Computed values

[r2SCAN] aluminum nitride (AlN) in P63mc, ordered alloy with O substituting for 1 of 8 N atoms, wurtzite structure, neutral Al8N7O supercell, space group Cm, sheared on (10-10) along [-12-10], all other stress components relaxed (remark: the cell distorts with no load, and only one orientation of that was followed): strain normal to the shear plane at 21% shear strain = 3.6 %, strain normal to the shear plane at 22.6% shear strain = 3.9 %, strain normal to the shear plane at 24.5% shear strain = 4.2 %